Q: What does r2SCAN+rVV10 give for C16H28CoN10O10 (P-1, #2)?
A: The total magnetic moment per atom is 0.05 μ_B/atom.

Q: What does r2SCAN+rVV10 give for FrZnBr3 (C2/m, #12)?
A: The energy separation ΔE to the next valence band is 0.13 eV.

Task: estimate the r²SCAN result for Y2Zr8O19 (P-4m2).
Answer: first-order pressure coefficient of the electronic gap -12.8 meV/GPa, theoretical derivative of the band gap with respect to ln V 2.55 eV, theoretical direct-gap volume deformation potential aV 4.07 eV and modulus of hydrostatic compression 199 GPa

Task: estimate the r²SCAN result for Cu2FeAl (P4/mmm).
Answer: interband contribution to ε2 at 0.5 eV 45, interband contribution to ε2 at 0.75 eV 46, interband contribution to ε2 at 1 eV 37, interband contribution to ε2 at 1.25 eV 26, interband contribution to ε2 at 1.5 eV 36 and interband contribution to ε2 at 2 eV 27

Q: What does r²SCAN give for SrIn6Sn5 (Immm, #71)?
A: The atomic volume is 27.7 Å³/atom.

Task: estimate the r2SCAN+rVV10 result for C6H6F4N2O3 (P2_1, #4).
Answer: 2p-projected electron count per C site in the occupied bands 2.1, C 2p-band center vs. VBM (occupied states) -6.34 eV, 1s-projected electron count per H site in the occupied bands 0.5, H 1s-band center vs. VBM (occupied states) -6.57 eV, 2p-projected electron count per O site in the occupied bands 4.7 and O 2p-band center vs. VBM (occupied states) -3.47 eV

Q: What does r²SCAN give for Nb2PtN (Cmcm, #63)?
A: The interband contribution to ε2 at 3 eV is 20 and the interband contribution to ε2 at 5 eV is 10.

Task: estimate the r2SCAN+rVV10 result for C22H16Cl2CuN8O8 (P-1, #2).
Answer: atomic volume 10.2 Å³/atom

Q: What does r²SCAN give for K5(AsO4)F2 (Amm2, #38)?
A: The r2SCAN Eg w/o SOC is 4.27 eV.

Task: estimate the r²SCAN result for Pd3Cu3Al2 (Pmmm).
Answer: bulk modulus B 169 GPa

Q: What does r2SCAN+rVV10 give for Li2CeBr6 (P-31c)?
A: The Vzz at the Ce nucleus is 3.48 ×10²¹ V/m², the ηQ(Ce) is 0.00, the Vzz at the Br nucleus is 5.35 ×10²¹ V/m², the ηQ(Br) is 0.23, the magnitude of the Br quadrupole coupling constant is 39.9 MHz and the Br NQR frequency ν_NQR (highest line) is 20.1 MHz.

Task: estimate the r2SCAN+U result for KPb2NpBr8 (P2/m, #10).
Answer: 3p-projected electron count per K site in the occupied bands 6.0, K 3p-band center vs. VBM (occupied states) -12.86 eV, 6s-projected electron count per Pb site in the occupied bands 2.0, Pb 6s-band center vs. VBM (occupied states) -7.23 eV, 6p-projected electron count per Pb site in the occupied bands 1.3 and 6d-projected electron count per Np site in the occupied bands 1.7

Q: What does r2SCAN shifted to the HSE06 gap give for Al5O6(BO3) (Cmc21)?
A: The photon energy hν at the 1 per micron onset of direct absorption is 7.25 eV, the theoretical energy difference ΔE (absorption onset minus band gap) is 0.46 eV, the photon energy hν at the 10 per micron onset of direct absorption is 8.31 eV, the 589 nm absorption coefficient due to k-conserving transitions is 0.00 per μm and the photovoltaic efficiency limit of a 0.5 μm film from direct optical transitions is 0.0 %.

Task: estimate the r2SCAN+rVV10 result for Cs2TcI6 (Fm-3m, #225).
Answer: shortest Tc–I distance 2.75 angstrom and shortest Cs–I distance 4.03 angstrom

Q: What does HSE give for BaCu2GeSeS3 (P1)?
A: The theoretical lowest direct bandgap is 1.60 eV and the theoretical SOC-corrected band gap is 1.60 eV.

Q: What does r²SCAN give for Li2Rh2US6 (C2/m)?
A: The average electron effective mass is 1.90 mₑ.

Q: What does r2SCAN+rVV10 give for Rb2CuInCl6 (Fm-3m, #225)?
A: The heat of formation is -1.67 eV/atom.

Q: What does r²SCAN give for Fe3Ni12Ru (P4/mmm)?
A: The PDOS(EF) of iron 3d orbitals per eV per atom of Fe is 0.31, the PDOS(EF) of nickel 3d orbitals per eV per atom of Ni is 0.67 and the PDOS(EF) of ruthenium 4d orbitals per eV per atom of Ru is 0.65.

Q: What does HSE give for La3AsSe6 (Cmc2_1, #36)?
A: The theoretical E_gap is 2.04 eV.

Q: What does r2SCAN+U give for Fe3V(PO4)4 (Pm)?
A: The atomic volume is 11.5 Å³/atom.

Task: estimate the r²SCAN result for Y2Ni2Ge (C2/c).
Answer: heat of formation -0.62 eV/atom

Task: estimate the r²SCAN result for Nb3Cr8Si8 (Pnma, #62).
Answer: heat of formation -0.38 eV/atom

Q: What does r²SCAN give for FrHF2 (I4/mcm, #140)?
A: The Vzz at the Fr nucleus is -9.39 ×10²¹ V/m², the ηQ(Fr) is 0.00, the Vzz at the H nucleus is 0.77 ×10²¹ V/m², the ηQ(H) is 0.03, the magnitude of the H quadrupole coupling constant is 0.053 MHz and the H NQR frequency ν_NQR (highest line) is 0.040 MHz.

Q: What does r²SCAN give for LaPd2As2 (I4/mmm, #139)?
A: The magnitude of the As quadrupole coupling constant is 122 MHz and the As NQR frequency ν_NQR (highest line) is 60.9 MHz.